First-principles data

compound  symmetry  functional  formation energy [eV per atom]
Al2GeS2  P-3m1  r2SCAN+D4  -0.79
B1 Fe15 Mn40  P1, triclinic  r2SCAN  0.10